First-principles data

[r2SCAN, against HSE06's band edges] Sn₂TiO₆ (space group Cmm2), oxygen vacancy: thermal ionisation energy of the V_O donor to the conduction band = 0.81 eV, deepest defect transition level, from the nearer of the VBM and CBM = 0.81 eV